HSE06 predicts that orthorhombic BeClH (space group Cmc2₁, #36) has a calculated E_gap of 6.80 eV.
r2SCAN predicts that orthorhombic BiNiRh (space group Pnma, #62) has a calculated E_gap of 0.00 eV.
HSE06 gives Mn2TlAsTe (space group I4mm) a calculated E_gap of 1.34 eV.
HSE06 gives triclinic F₇GeLiTh (space group P1, #1) a calculated E_gap of 6.19 eV.
HSE06 predicts that BaZrSe3 (space group Fddd) has a calculated E_gap of 2.25 eV.
HSE06 gives Ba2SrTeO6 (space group I4/m) a calculated E_gap of 5.28 eV.
r2SCAN+U gives orthorhombic KO₂₀V₈ (space group Pmm2, #25) a calculated E_gap of 0.00 eV.
DD-r2SCANH predicts that orthorhombic BeO₆P₂ (space group Fdd2, #43) has a calculated E_gap of 11.40 eV.
r2SCAN gives CsTi2O3F3 (space group I41) a calculated E_gap of 3.63 eV.
G0W0 with spin-orbit coupling gives orthorhombic F₇Mg₂Tl₃ (space group Cmmm, #65) a calculated E_gap of 5.62 eV.
HSE06 gives orthorhombic BaHf₂O₆Sr (space group Pmc2₁, #26) a calculated E_gap of 5.48 eV.
r2SCAN predicts that AlTiO3 (space group R-3) has a calculated E_gap of 0.44 eV.
HSE06 predicts that tetragonal KORb (space group P4/nmm, #129) has a calculated E_gap of 3.38 eV.
r2SCAN+rVV10 gives tetragonal AgP₃ (space group I4̄2d, #122) a calculated E_gap of 0.73 eV.
r2SCAN predicts that tetragonal N₄P₂Sr (space group I4̄, #82) has a calculated E_gap of 4.80 eV.
r2SCAN predicts that orthorhombic Pt₃WZn (space group Imm2, #44) (without spin polarization) has a calculated E_gap of 0.00 eV.